| crystal | case | theory | remark | energy difference between the reversed and initial states at fixed dopant positions [meV per formula unit] | P<sub>sp</sub> (half the switching charge along c) [μC cm⁻²] |
|---|---|---|---|---|---|
| polar orthorhombic (Pca21) HfO2 with Mg on 3.12% of the cation sites and compensating vacancies on 1.56% of the O sites | stress-free, one quasi-random Hf31MgO63 cell, uniform polarization reversal with the polar and spacer layers swapping roles | r2SCAN+rVV10 | not checked against measurements | 17.5 | 51.0 |
| vacancy-compensated Y-doped Pca2₁ ZrO<sub>2</sub>, Y on 6.25% of cation sites and vacancies on 1.56% of O sites | (001) film at +2% biaxial strain, one quasi-random Zr30Y2O63 cell, uniform polarization reversal with the polar and spacer layers swapping roles | PBEsol | not checked against measurements | 9.7 | 41.3 |
| polar orthorhombic (Pca21) HfO2 with Ce on 12.5% of the cation sites | stress-free, one quasi-random Hf28Ce4O64 cell, uniform polarization reversal with the polar and spacer layers swapping roles | r²SCAN | not checked against measurements | 6.2 | 46.7 |
| polar orthorhombic (Pca21) Hf0.5Zr0.5O2 with Te on 6.25% of the cation sites | stress-free, one quasi-random Hf15Zr15Te2O64 cell, uniform polarization reversal with the polar and spacer layers swapping roles | r²SCAN | not checked against measurements | -0.1 | 47.8 |
| vacancy-compensated Ba-doped Pca2₁ ZrO<sub>2</sub>, Ba on 3.12% of cation sites and vacancies on 1.56% of O sites | (001) film at +2% biaxial strain, one quasi-random Zr31BaO63 cell, uniform polarization reversal with the polar and spacer layers swapping roles | LDA | not checked against measurements | 21.2 | 45.4 |
| polar o-Hf<sub>0.5</sub>Zr<sub>0.5</sub>O<sub>2</sub> co-doped on the cation sublattice with Ga (12.5%) and Ta (12.5%) | stress-free, one quasi-random Hf12Zr12Ga4Ta4O64 cell, uniform polarization reversal with the polar and spacer layers swapping roles | r²SCAN | not checked against measurements | 9.8 | 29.2 |
| polar orthorhombic (Pca21) HfO<sub>2</sub> with Zr on 75% of the cation sites | stress-free, one quasi-random Zr24Hf8O64 cell, uniform polarization reversal with the polar and spacer layers swapping roles | r²SCAN | not checked against measurements | 0.1 | 51.9 |
| polar orthorhombic (Pca21) Hf<sub>0.5</sub>Zr<sub>0.5</sub>O<sub>2</sub> with Sn on 6.25% of the cation sites | stress-free, one quasi-random Hf15Zr15Sn2O64 cell, uniform polarization reversal with the polar and spacer layers swapping roles | r2SCAN+rVV10 | not checked against measurements | 0.1 | 52.0 |
| polar orthorhombic (Pca21) ZrO2 with Sc on 6.25% of the cation sites and compensating vacancies on 1.56% of the O sites | (001) film at +2% biaxial strain, one quasi-random Zr30Sc2O63 cell, uniform polarization reversal through the tetragonal structure | LDA | not checked against measurements; the tetragonal structure is no minimum here, so the path may pass by others | 4.2 | 46.7 |
| vacancy-compensated Ca-doped Pca2₁ Hf<sub>0.5</sub>Zr<sub>0.5</sub>O<sub>2</sub>, Ca on 3.12% of cation sites and vacancies on 1.56% of O sites | (001) film at +3% biaxial strain, one quasi-random Zr16Hf15CaO63 cell, uniform polarization reversal through the tetragonal structure | r2SCAN+rVV10 | not checked against measurements; the tetragonal structure is no minimum here, so the path may pass by others | 11.0 | 37.0 |
| polar o-ZrO<sub>2</sub> co-doped on the cation sublattice with Sc (6.25%) and Ta (6.25%) | stress-free, one quasi-random Zr28Sc2Ta2O64 cell, uniform polarization reversal with the polar and spacer layers swapping roles | PBEsol | not checked against measurements | 1.1 | 54.6 |
| polar orthorhombic (Pca21) ZrO2 with Ga on 6.25% of the cation sites and Ta on 6.25% of the cation sites | stress-free, one quasi-random Zr28Ga2Ta2O64 cell, uniform polarization reversal with the polar and spacer layers swapping roles | LDA | not checked against measurements | 8.6 | 52.2 |